DFT results

cubic Zn$_{4}$SeS$_{3}$ (P$\bar{4}$3m), palladium at an interstitial site (Pd$_{\mathrm{i}}$), alloy with an ordered atomic arrangement | r2SCAN | d$_{min}$(Pd–Zn), q = +1: 2.58 Å | d$_{min}$(Pd–S), q = 0: 2.47 Å